low-cristobalite SiO$_2$ (101) facet terminated by single silanols at 4.9/nm², C atom (in C9H17N2O3Ti; bonded to H, 2 C and Ti) of the adsorbed product of the step O-Ti(C5H5)(NMe2)2* + O3 → O-Ti(NMe2)2(C5H5O3)* (earlier: TiCp(NMe2)3 binds at O-H and loses NMe2 as HNMe2), at a coverage of 0.61/nm² | r2SCAN+rVV10 (remark: the product may have lower forms) | d(C–H): 1.10 Å | smallest bond length d(C–C): 1.47 Å | length of the longest carbon–carbon bond: 1.53 Å | d(C–Ti): 2.16 Å | z − z(top heavy atom of the adsorbate-free surface): 2.6 Å
pristine (101) facet of anatase TiO$_2$, C atom (bonded to H, O and 2 C) of intact adsorbed AlMe2(OiPr), at a coverage of 0.86/nm² | r2SCAN+rVV10 | d(C–H): 1.09 Å | d(C–O): 1.47 Å | smallest bond length d(C–C): 1.51 Å | length of the longest carbon–carbon bond: 1.52 Å | z − z(top heavy atom of the adsorbate-free surface): 2.2 Å
bare AlN(10-10), C atom (in C4H10AlO; bonded to 3 H and C; one of 2 alike) of reacted AlMe2(OiPr) (split into C4H10AlO (on Al and N) and CH3 (on Al)), coverage 0.59 per nm² | r2SCAN+rVV10 (remark: other products may be lower) | d(C–H): 1.09 Å | d_C-C: 1.51 Å | z − z(top heavy atom of the adsorbate-free surface): 3.2 Å
clean α-Al$_2$O$_3$(0001), C atom (in C11H10Co2O5; bonded to H, C and 2 Co) of the adsorbed product of the step CCTBA → CO* + C11H10Co2O5* (CCTBA dissociates at its Co-C bond), at a coverage of 0.73/nm² | r2SCAN+rVV10 (remark: the product may have lower forms) | d(C–H): 1.08 Å | d_C-C: 1.33 Å | smallest bonded C–Co distance: 1.91 Å | longest C–Co bond: 2.02 Å | z − z(top heavy atom of the adsorbate-free surface): 2.3 Å
monoclinic ZrO$_2$(001) hydroxylated to 7.5 bridged OH groups/nm², C atom (in C4H13HfN2O; bonded to 3 H and N; one of 4 alike) of the adsorbed product of the step O-Hf(NMe2)3* + H2O → O-Hf(NMe2)2(OH)* + HNMe2 (earlier: Hf(NMe2)4 binds at O-H and loses NMe2 as HNMe2), at a coverage of 0.93/nm² | r2SCAN+rVV10 (remark: the product may have lower forms) | d(C–H): 1.10 Å | d(C–N): 1.45 Å | z − z(top heavy atom of the adsorbate-free surface): 3.8 Å
bare Ru(0001), C atom (bonded to H, 2 C and Zr, and to Ru of the surface) of intact adsorbed ZrCp(NMe2)3, coverage 0.99 per nm² | r2SCAN+rVV10 (remark: partly dissociated, with a bond stretched by over 18%) | d(C–H): 1.12 Å | smallest bond length d(C–C): 1.49 Å | length of the longest carbon–carbon bond: 1.51 Å | d(C–Zr): 2.43 Å | carbon–ruthenium bond distance to the surface: 2.22 Å | z − z(top heavy atom of the adsorbate-free surface): 2.2 Å
clean Cu(111), C atom (bonded to 2 H, N and C) of intact adsorbed (3-dimethylaminopropyl)dimethylindium, at a coverage of 1.14/nm² | r2SCAN+rVV10 (remark: partly dissociated, with a bond stretched by over 18%; at best metastable, as a reacted form is lower) | d(C–H): 1.10 Å | d(C–N): 1.49 Å | d_C-C: 1.52 Å | z − z(top heavy atom of the adsorbate-free surface): 3.1 Å
amorphous HfO2 with 6.7 OH per nm², C atom (in a molecule with no bond to the surface; bonded to 3 H and Si; one of 6 alike) of intact adsorbed SiMe3(NHSiMe3), coverage 0.84 per nm² | r2SCAN+rVV10 (remark: one small patch, and a learned potential made the glass) | d(C–H): 1.09 Å | d(C–Si): 1.87 Å | z − z(top heavy atom of the adsorbate-free surface): 0.1 Å